Simulation summary

Formula, Symmetry, Case, Theory, Remark, Result
MgYAl4, Immm, "(100) surface, 6.7 Å film", MS-B86bl, doubtful: it includes the strain energy of another functional's geometry, γ_surf 1.1 J m-2
LiTaIrAl, F-43m, "(110) surface, 10.8 Å film", EV93, -, computed VBM–CBM gap 0.0 eV
Sc5Au4In, P4/mmm, -, HISS, -, computed VBM–CBM gap 0.0 eV
SrN6, Fddd, "neutral oxygen interstitial defect, supercell of 56 atoms", HSE, -, max. displacement of host atoms 0.813 angstrom
Li2MgZnN2(11-20) surface, R3m, film thickness 6.9 Å, SCAN+rVV10, -, IP 3.4 eV
NiPt(001) surface, I41/amd, film thickness 5.7 Å, LDA, -, γ_surf 2.6 J m-2
CaPd4Ga2Al, R-3m, -, rev-vdW-DF2, doubtful, electronic DOS in a window of about ±0.4 eV centered on the Fermi energy 0.368 states/eV per atom
face-centered cubic Zr, -, -, HISS, -, electronic DOS in a window of about ±0.2 eV centered on the Fermi energy 1.131 states/eV per atom; avg. Fermi velocity vF 5.389 10⁵ m/s
L12 Pt3Sn, Pm-3m, "Li substituting for Sn, 1 in 8", LDA, doubtful: it includes the strain energy of another functional's geometry, energy of substitution -0.1 eV
HfVAu4(110) surface, P4/mmm, film thickness 9.8 Å, LDA, -, magnetization M 0.3 μB/atom
MgCdZn2S4, I-42m, -, GGA-PBEsol, -, mass per unit volume 3.851 g/cc; average nearest-neighbor distance ⟨dNN⟩ 2.371 angstrom; cell length a 5.514 angstrom; length of lattice vector c 11.22 angstrom; mean Zn–neighbor distance (4 nearest neighbors) 2.338 angstrom
AlB2-type CrB2(10-11) surface, P6/mmm, film thickness 9.6 Å, TM, doubtful: it includes the strain energy of another functional's geometry, γ_surf 2.0 J m-2
ScIrGa2(001) surface, P21/m, film thickness 14.4 Å, HSE, -, electronic DOS in a window of about ±0.2 eV centered on the Fermi energy 0.403 states/eV per atom
W4Mo4Cr, Fmmm, -, r²SCAN, -, cell length a 4.429 angstrom; unit-cell parameter b 9.386 angstrom; length of lattice vector c 13.29 angstrom; mass per unit volume 14.07 g/cc; average nearest-neighbor distance ⟨dNN⟩ 2.691 angstrom; shortest nearest-neighbor distance 2.687 angstrom
Ca2Ru3O8(110) surface, C2/m, film thickness 5.0 Å, HSE03, -, maximum local spin moment 1.321 μB
In3AlAs4, P-4m2, "neutral indium antisite on the arsenic site (next to 2 Al and 2 In), supercell of 32 atoms", r²SCAN, -, mean outward relaxation of the nearest neighbours around the defect 0.149 angstrom; max. displacement of host atoms 0.206 angstrom
BiNbO4, C2/c, "tin-on-niobium substitution, on 1 of 4 sublattice sites", HSE, doubtful: it includes the strain energy of another functional's geometry, energy of substitution 6.5 eV
orthorhombic FeB4(001) surface, -, film thickness 9.0 Å, r²SCAN, doubtful: it includes the strain energy of another functional's geometry, γ_surf 2.6 J m-2
davemaoite (CaSiO3), Pm-3m, "rhenium-on-calcium substitution, on 1 of 7 sublattice sites", r²SCAN, -, M_tot per cell 5 μB
CsNaHgTe2, I-4m2, -, GGA-PBEsol, -, computed direct band gap 0.344 eV
LaNi2Ga, R-3m, -, HSEsol, -, computed VBM–CBM gap 0.0 eV
TaW3S2Se6, P-6m2, "antimony-on-selenium substitution (site 2 of 3), with 16.7% antimony", r²SCAN+D3(BJ), -, cell length a 3.295 angstrom; length of lattice vector c 26.26 angstrom; mean distance between the dopant and its 3 nearest neighbours 2.859 angstrom; volumetric strain based on volume per atom 1.642 %
Ca4LaSe5, I4/mmm, "neutral calcium monovacancy (site 2 of 2), supercell of 30 atoms", GGA-PBEsol, -, electronic DOS in a window of about ±0.4 eV centered on the Fermi energy 0.092 states/eV per atom
LiCaAs(100) surface, P4/nmm, film thickness 10.5 Å, LAK, "doubtful: the cell, or its vacuum, may be too small for this result", IP 3.1 eV